First-principles data

SCAN run on SbBr3 (space group No. 12), tellurium on the bromine site (site 2 of 2), 1 in 24 finished: net magnetic moment of the simulation cell (spin only) = 1 μ_B, highest spin moment of any atom = 0.452 μ_B
mBJ run on LiC (space group No. 71), nitrogen on the carbon site, under -1.5% of biaxial strain in the (100) plane, 1 in 16 (remark: doubtful) finished: net magnetic moment of the simulation cell (spin only) = 0.185 μ_B, highest spin moment of any atom = 0.024 μ_B
GGA-PBEsol run on TaNbV2O10 (space group No. 75), nitrogen on the oxygen site (site 1 of 4), 10% N finished: net magnetic moment of the simulation cell (spin only) = 1 μ_B, highest spin moment of any atom = 0.439 μ_B
GGA-PBE run on BiSbTe3, tin on the bismuth site in a sheet, 1 in 4 (remark: doubtful: the moment doesn't fit the electron count, so bands are partly filled on this k-mesh) finished: net magnetic moment of the simulation cell (spin only) = 0.777 μ_B, highest spin moment of any atom = 0.098 μ_B
GGA-PBEsol run on LaSO (space group Cmce), N substituting for S, 8.33% N (remark: doubtful) finished: net magnetic moment of the simulation cell (spin only) = 1 μ_B
AM05 run on Ru4Ge3Si (space group No. 146), cobalt on the ruthenium site (next to 6 Ge, 6 Ru and 1 Si), 1 in 16 finished: net magnetic moment of the simulation cell (spin only) = 1.085 μ_B, highest spin moment of any atom = 0.786 μ_B
GGA-PBE run on ZnSiN2 (space group No. 156), silver on the zinc site, 11.1% Ag (remark: doubtful: the moment doesn't fit the electron count, so bands are partly filled on this k-mesh) finished: net magnetic moment of the simulation cell (spin only) = 0.798 μ_B, highest spin moment of any atom = 0.153 μ_B
GGA-PBEsol run on GeSi15 (space group No. 38), indium on the silicon site (site 4 of 8), 1 in 30 (remark: doubtful) finished: net magnetic moment of the simulation cell (spin only) = 0.100 μ_B, highest spin moment of any atom = 0.014 μ_B
GGA-PBE run on PbGe2SiO8 (space group No. 5), nitrogen on the oxygen site (site 4 of 4), 12.5% N finished: net magnetic moment of the simulation cell (spin only) = 1 μ_B, highest spin moment of any atom = 0.676 μ_B
GGA-PBEsol run on Fe4Si3Ge (space group No. 146), neutral silicon-on-iron antisite defect (next to 6 Fe, 1 Ge and 6 Si), 32-atom cell finished: net magnetic moment of the simulation cell (spin only) = 2 μ_B, highest spin moment of any atom = 0.389 μ_B
GGA-PBE run on AgCuS (space group No. 63), cobalt on the copper site, under +1.5% of biaxial strain in the (001) plane, 1 in 8 finished: net magnetic moment of the simulation cell (spin only) = 1.998 μ_B, highest spin moment of any atom = 1.694 μ_B
MS2 run on C11b FeAl2, neutral carbon interstitial, 27-atom cell finished: net magnetic moment of the simulation cell (spin only) = 2.088 μ_B, highest spin moment of any atom = 0.829 μ_B
GGA-PBEsol run on zinc-blende GeC (space group F-43m), P substituting for C, 25% P (remark: doubtful) finished: net magnetic moment of the simulation cell (spin only) = 0.216 μ_B, highest spin moment of any atom = 0.011 μ_B
LDA run on GaAlPAs (space group No. 160), neutral phosphorus interstitial, 28-atom cell (remark: doubtful: the moment doesn't fit the electron count, so bands are partly filled on this k-mesh) finished: net magnetic moment of the simulation cell (spin only) = 0.740 μ_B, highest spin moment of any atom = 0.297 μ_B
RPBE run on K2BiNbO6 (space group No. 225), zirconium on the bismuth site, 1 in 4 (remark: doubtful) finished: net magnetic moment of the simulation cell (spin only) = 0.000 μ_B, highest spin moment of any atom = 0.000 μ_B
GGA-PBE run on MgSiN2 (space group No. 160), oxygen on the nitrogen site (3-fold site), 1 in 14 finished: net magnetic moment of the simulation cell (spin only) = 1 μ_B, highest spin moment of any atom = 0.192 μ_B
rVV10 run on RbCl (space group No. 166), selenium on the chlorine site, under +1% of biaxial strain in the (111) plane, 1 in 16 finished: net magnetic moment of the simulation cell (spin only) = 1 μ_B, highest spin moment of any atom = 0.463 μ_B
GGA-PBE run on Zn4S2SeTe (space group Pm), neutral Zn vacancy (site 2 of 4), 32-atom cell (remark: doubtful) finished: net magnetic moment of the simulation cell (spin only) = 0.246 μ_B, highest spin moment of any atom = 0.036 μ_B
LDA run on In4AsN3 (space group No. 215), tin on the nitrogen site, 1 in 12 (remark: doubtful) finished: net magnetic moment of the simulation cell (spin only) = 0.003 μ_B, highest spin moment of any atom = 0.000 μ_B
GGA-PBE run on Mg3SeTe2 (space group No. 119), manganese on the magnesium site (next to 2 Se and 2 Te), 16.7% Mn finished: net magnetic moment of the simulation cell (spin only) = 5 μ_B, highest spin moment of any atom = 4.165 μ_B
PBE+D3(BJ) run on defect chalcopyrite CdGa2Se4 (space group I-4), neutral Ga vacancy (site 1 of 2), 35-atom cell finished: net magnetic moment of the simulation cell (spin only) = 1 μ_B, highest spin moment of any atom = 0.211 μ_B
GGA-PBE run on marcasite-type FeSe2 (space group No. 58), iodine on the selenium site, 1 in 16 (remark: doubtful: the moment doesn't fit the electron count, so bands are partly filled on this k-mesh) finished: net magnetic moment of the simulation cell (spin only) = 0.889 μ_B, highest spin moment of any atom = 0.153 μ_B
RPBE run on Sr2ZrSnO6 (space group No. 87), neutral zirconium-on-strontium antisite defect, 30-atom cell (remark: doubtful) finished: net magnetic moment of the simulation cell (spin only) = 0.200 μ_B, highest spin moment of any atom = 0.031 μ_B
r²SCAN run on lithium niobite (LiNbO2), neutral vacancy on the niobium sublattice, 32-atom cell (remark: doubtful: the moment doesn't fit the electron count, so bands are partly filled on this k-mesh) finished: net magnetic moment of the simulation cell (spin only) = 1.114 μ_B, highest spin moment of any atom = 0.145 μ_B
GGA-PBEsol run on BaTiO3 (space group Amm2), neutral Ba vacancy, under -2.4% of biaxial strain in the (001) plane, 30-atom cell (remark: doubtful: the moment doesn't fit the electron count, so bands are partly filled on this k-mesh) finished: net magnetic moment of the simulation cell (spin only) = 1.677 μ_B, highest spin moment of any atom = 0.133 μ_B
rVV10 run on WMoS2Te2 (space group No. 187), neutral hydrogen interstitial, 24-atom cell (remark: doubtful) finished: net magnetic moment of the simulation cell (spin only) = 0.262 μ_B, highest spin moment of any atom = 0.048 μ_B
GGA-PBEsol run on Be2Zn4S3Se3 (space group No. 1), phosphorus on the sulfur site (site 1 of 3), 1 in 9 (remark: doubtful: the moment doesn't fit the electron count, so bands are partly filled on this k-mesh) finished: net magnetic moment of the simulation cell (spin only) = 0.530 μ_B, highest spin moment of any atom = 0.093 μ_B
mBJ run on SnSiO4 (space group No. 65), neutral vacancy on the silicon sublattice, under +1.5% of biaxial strain in the (010) plane ({110} on the underlying tetragonal axes), 24-atom cell finished: net magnetic moment of the simulation cell (spin only) = 4 μ_B, highest spin moment of any atom = 0.605 μ_B
GGA-PBE run on Ba3AlAs3 (space group No. 64), neutral vacancy on the arsenic sublattice (next to 1 Al), 28-atom cell (remark: doubtful: the moment doesn't fit the electron count, so bands are partly filled on this k-mesh) finished: net magnetic moment of the simulation cell (spin only) = 0.561 μ_B, highest spin moment of any atom = 0.016 μ_B
GGA-PBEsol run on Si2GeN4 (space group No. 1), neutral vacancy on the silicon sublattice (site 8 of 8), 28-atom cell finished: net magnetic moment of the simulation cell (spin only) = 4 μ_B, highest spin moment of any atom = 0.597 μ_B
r²SCAN run on hexagonal CrSi2, rhenium on the chromium site, 1 in 9 finished: net magnetic moment of the simulation cell (spin only) = 1.002 μ_B, highest spin moment of any atom = 0.563 μ_B
PBE+D4 run on Cd5SeTe4 (space group No. 160), antimony on the tellurium site (site 1 of 4), 25% Sb (remark: doubtful) finished: net magnetic moment of the simulation cell (spin only) = 0.132 μ_B, highest spin moment of any atom = 0.107 μ_B